At the N12 level, Cd3HgS2Se2 (space group No. 166) shows a DOS near E_F (about ±0.2 eV) of 0.266 states/eV per atom.
According to r2SCAN, Ti2O (space group P42/mnm) has a DOS near E_F (about ±0.2 eV) of 0.598 states/eV per atom.
According to r2SCAN-L, Pb2NbTaO6 (space group No. 123) (under 12 GPa) has a DOS near E_F (about ±0.2 eV) of 0.407 states/eV per atom.
According to r2SCAN, FeCo2Ni (space group P2/m) has a DOS near E_F (about ±0.2 eV) of 0.713 states/eV per atom, a Fermi velocity averaged over the Fermi surface of 3.529 10⁵ m/s, a spin polarization near the Fermi level of -62.97 % and a maximum site-projected spin moment of 2.843 μB.